Simulation summary

| compound | symmetry | system | method | remark | result |
|---|---|---|---|---|---|
| orthorhombic titanium disilicide | Fddd | phosphorus interstitial defect (P$_\text{i}$), most stable site, P takes a site of Si and pushes that atom out, P next to 5 Ti and 9 Si, host Si displaced off the lattice sites, P taken from PH3 with release of H2 | DFT-r2SCAN | not checked against measurements; the lowest interstitial has a host atom off its site, which may take a high barrier to reach; in the undisturbed crystal it would dissolve less, bind to vacancies more strongly and perhaps move faster | solution energy E$_{sol}$ excluding zero-point energy 2.03 eV; solution energy E$_{sol}$ including zero-point energy 1.84 eV |
| reaction of adsorbed Ir(CH$_{2}$CHCH$_{2}$)$_{3}$ with adsorbed O to give adsorbed Ir(CH$_{2}$CHCH$_{2}$)$_{2}$(CH$_{2}$CHCH) and adsorbed OH on Ir(211) pre-covered with 7.7 O atoms per nm² | - | 1.82 nm² cell | optB88-vdW//rev-vdW-DF2 | the same calculation in rev-vdW-DF2 missed its lab check on clean surfaces' barriers; a lower path, on which other bonds change too, may exist; it binds differently on the clean surface; the clean surface's cell may differ in width | coverage-induced shift of the transition-state energy from its clean-surface value, both relative to the gas phase 3.88 eV |
| ferroelectric orthorhombic phase of ZrO$_{2}$ with 12.5% Ce on cation sites, the dopants filling neighbouring cation layers perpendicular to [100] one after another | - | stress-free, Zr28Ce4O64 cell | DFT-HSE06 | - | one third of the trace of the static dielectric tensor at fixed strain 27.6; static dielectric constant for E ∥ a (long axis), clamped cell 22.6; static dielectric constant along b at fixed strain 28.9; κ along the polar axis c (static, fixed strain) 31.1 |
| adsorbate-free Pt (111) facet | - | O atom (bonded to H and C, and to Pt of the surface) of intact adsorbed iPrOH, coverage 0.94 per nm² | PBEsol ΔSCF on r²SCAN+rVV10 geometries | not checked against measurements | core-level O 1s binding-energy shift (relative to O bonded to H and C in gaseous iPrOH, after adding the adsorbate-free surface's work function) -0.57 eV |
| Ge(111), with one H on each top Ge atom | - | etch step (*Ge)Si(OH)3 + HCl(g) → *GeH + SiCl(OH)3(g) (HCl breaking the last Si-Ge back bond), 1.25 nm² cell | rev-vdW-DF2//r²SCAN+rVV10 | not checked against measurements | adsorption energy E$_{ads}$ before reaction (negative = exothermic) -0.36 eV; reaction energy from separated reactants to separated products -0.49 eV; energy of the adsorbed products relative to the separated reactants -0.77 eV; desorption energy of the gas-phase product 0.28 eV |
| amorphous GaZnO_x (Ga/Zn = 1/1) | - | O atom (of a hydroxyl; neighbours Ga at 1.85 Å (which has 4 O), Zn at 1.97 Å (4 O); H at 0.971 Å; 0.97 Å from the defect) at interstitial H (charge +1; as a hydroxyl; nearest metals Ga at 2.4 Å, Zn at 2.6 Å, Ga at 2.7 Å, Zn at 2.9 Å and Ga at 3.1 Å) | r²SCAN with half a core hole | such values missed their lab check; a learned potential made the glass | chemical shift of the O K absorption edge onset vs. the same atom with the defect absent 2.26 eV; centre-of-gravity shift of the O K-edge absorption spectrum with respect to the same atom in the defect-free cell 1.13 eV |
| Al(111) surface, no adsorbates or surface termination groups | - | reaction CoCp2 → Co(C5H5)* + C5H5* (dissociative adsorption), 1.10 nm² cell | RPBE//r²SCAN+rVV10 | r2SCAN+rVV10 missed its lab check on barriers; a higher saddle may lie on the way; the saddle covers only a later part of the step | transition-state energy relative to the adsorbed state 1.36 eV; energy of the transition state above the separated reactants 1.33 eV |
| H$_{2}$ on Ru(10$\bar{1}$5) with 1.2 p-cymene nm⁻² preadsorbed | - | 1.69 nm² cell, cymene: p-cymene | r²SCAN+rVV10//rev-vdW-DF2 | the same calculation in rev-vdW-DF2 missed its lab check on clean surfaces; an adsorbed state may be short-lived; it may split as it lands | ΔE$_{ads}$ (negative for stable adsorption) -1.02 eV |